Calculated properties

We ran r²SCAN+rVV10 on the (11-20) surface of BaHfS3 [P3m1] (8.9 Å film) (remark: doubtful: it includes the strain energy of another functional's geometry) and found that its surface energy per unit area is 0.14 J/m². When the (11-20) surface of Li2IrReO6 [R-3] (5.1 Å film) is calculated with PBE, the surface energy per unit area is 0.87 J/m². When a (100)-oriented Si5C surface [Imm2, #44] (film 7.1 angstroms in thickness) is calculated with PET-OMat-S (machine-learned potential), the surface energy per unit area is 1.33 J/m². We ran PBEsol+D3(BJ) on a (001)-oriented barium hydride surface [Pnma, #62] (film 7.8 angstroms in thickness) (remark: doubtful: it includes the strain energy of another functional's geometry) and found that its surface energy per unit area is 0.72 J/m². When the (0001) surface of TaGe2 [P6222] (6.7 Å film) is calculated with PBE (remark: doubtful: it includes the strain energy of another functional's geometry), the surface energy per unit area is 1.72 J/m². We ran PET-OMat-S (machine-learned potential) on the (001) surface of Fe2Co [Fmmm] (6.0 Å film) and found that its surface energy per unit area is 2.54 J/m². We ran WC on a (010)-oriented titanium monosilicide surface [Cmmm, #65] (film 12.6 angstroms in thickness) (remark: doubtful: it includes the strain energy of another functional's geometry) and found that its surface energy per unit area is 1.39 J/m². We ran PBE+D2 on a (001)-oriented B20 cobalt monosilicide surface (film 8.8 angstroms in thickness) (remark: doubtful: it includes the strain energy of another functional's geometry) and found that its surface energy per unit area is 2.60 J/m². We ran MACE-MPA-0 (machine-learned potential) on the (100) surface of ScIrSi3 [I4mm] (6.1 Å film) and found that its surface energy per unit area is 1.19 J/m². When a (10-10)-oriented wurtzite cadmium telluride surface (film 11.9 angstroms in thickness) is calculated with PBEsol, the surface energy per unit area is 0.24 J/m². In the lab, InAs (F-43m) shows a surface energy of 0.43 J/m² (single crystal, (110) face, indentation). We ran r²SCAN+rVV10 on a (10-10)-oriented wurtzite indium arsenide surface [P63mc, #186] (film 3.7 angstroms in thickness) (remark: doubtful: it includes the strain energy of another functional's geometry) and found that its surface energy per unit area is 0.52 J/m². When the (100) surface of NbNiAl2 [I-4m2] (7.5 Å film) is calculated with PBE (remark: doubtful: it includes the strain energy of another functional's geometry), the surface energy per unit area is 1.83 J/m². We ran PBEsol on the (001) surface of CoNiAl2 [P21] (9.1 Å film) and found that its surface energy per unit area is 2.72 J/m². When a (110)-oriented TiSiGe surface [F222, #22] (film 8.4 angstroms in thickness) is calculated with PBE (remark: doubtful: it includes the strain energy of another functional's geometry), the surface energy per unit area is 1.92 J/m². When a (001)-oriented Hf3CN2 surface [Immm, #71] (film 9.6 angstroms in thickness) is calculated with SevenNet-l3i5 (machine-learned potential), the surface energy per unit area is 1.89 J/m². We ran PBEsol on a (010)-oriented RbBSe3 surface [P21/c, #14] (film 12.3 angstroms in thickness) and found that its surface energy per unit area is 0.12 J/m². When a (10-10)-oriented Pd6GeSi2 surface [P-62m, #189] (film 17.0 angstroms in thickness) is calculated with optB88-vdW (remark: doubtful: it includes the strain energy of another functional's geometry), the surface energy per unit area is 1.61 J/m². When the (010) surface of Cu2SnS3 [Cc] (17.1 Å film) is calculated with PET-OMat-S (machine-learned potential), the surface energy per unit area is 0.40 J/m². We ran r²SCAN on a (100)-oriented In3Al2As2Sb3 surface [Imm2, #44] (film 8.9 angstroms in thickness) (remark: doubtful: it includes the strain energy of another functional's geometry) and found that its surface energy per unit area is 0.53 J/m². We ran PBEsol on a (100)-oriented CrMnB8 surface [C2/m, #12] (film 10.8 angstroms in thickness) (remark: doubtful: it includes the strain energy of another functional's geometry) and found that its surface energy per unit area is 4.13 J/m². We ran PBEsol on the (111) surface of Ca3Sr [Pm-3m] (12.9 Å film) and found that its surface energy per unit area is 0.47 J/m². We ran SevenNet-l3i5 (machine-learned potential) on a (100)-oriented TiNbS4 surface [Cmmm, #65] (film 12.5 angstroms in thickness) and found that its surface energy per unit area is 0.24 J/m². We ran PBEsol on the (11-20) surface of CdSnSeTe [R3m] (6.4 Å film) and found that its surface energy per unit area is 0.28 J/m². When the (100) surface of MnP-type NiSi [Pnma] (7.7 Å film) is calculated with MACE-MPA-0 (machine-learned potential), the surface energy per unit area is 2.03 J/m².